First-principles data

Within r²SCAN, Sr3Ga3Ge2TaO14 in P321 is found to have a lattice parameter along the a axis of 8.397 Å and a cell parameter along the c axis of 5.117 Å.

Within DFT-LDA, H6LiNa2Rh in Fm-3m, no. 225 is found to have an average electron effective mass of 0.68 m0.